{"compound": "Ni2CuAl5 (11-20) surface", "space_group": "R3m, #160", "system": "4.2 Å thick film", "method": "DFT-HSE06", "density of states within about 0.2 eV of the Fermi energy [states/eV per atom]": 0.460}
{"compound": "Pb5SSe4", "space_group": "I4/m, #87", "method": "LDA (VWN)", "remark": "doubtful: the gap is so narrow that the bands may be inverted", "electron band mass [m_0]": 0.11}
{"compound": "wurtzite-derived BeSiN2", "system": "Cl substitutional on N (Cl_N) (site 1 of 2), 6.25% Cl substitution", "method": "DD-r2SCANH", "theoretical E_gap (HOMO-LUMO) [eV]": 3.606}
{"compound": "MnFeS3", "space_group": "P2_1/m, #11", "method": "DFT-PBEsol", "V/N [Å³ per atom]": 14.1}
{"compound": "Sc5Ru4In (101) surface", "space_group": "P4/mmm, #123", "system": "9.4 Å thick film", "method": "HISS", "E_vac − EF [eV]": 3.61}
{"compound": "V5Au (100) surface", "space_group": "Cmmm, #65", "system": "6.5 Å thick film", "method": "DFT-r2SCAN", "E_vac − EF [eV]": 4.85}
{"compound": "MgSc2GeO6", "space_group": "R3", "system": "Y substituting for Sc (site 1 of 2), 1 in 14", "method": "DFT-r2SCAN", "substitutional energy [eV]": 0.28}
{"compound": "Mg3Cd3Se4Te2", "space_group": "P1, #1", "system": "neutral Mg vacancy (V_Mg) (site 1 of 3), 24-atom simulation cell, with respect to the elemental phases", "method": "DFT-r2SCAN", "E_form [eV]": 4.89}
{"compound": "InAlPSb (11-20) surface", "space_group": "P3m1, #156", "system": "10.6 Å thick film", "method": "DFT-r2SCAN", "surface energy per unit area [J/m^2]": 0.42}
{"compound": "Mg2Rh", "space_group": "I4/mmm, #139", "method": "DFT-r2SCAN", "V/N [Å³ per atom]": 16.8}
{"compound": "Ti2NbAl9", "space_group": "I4/mmm, #139", "system": "vanadium substitutional on Ti, substitution level 1/8", "method": "r2SCAN+SOC", "remark": "doubtful: it includes the strain energy of another functional's geometry", "substitutional energy [eV]": 0.49}
{"compound": "Fr3K2AgSb2", "space_group": "R-3m, #166", "system": "Te substitutional on Sb (Te_Sb), substitution level 1/8", "method": "DFT-PBEsol", "remark": "doubtful", "substitutional energy [eV]": -0.40}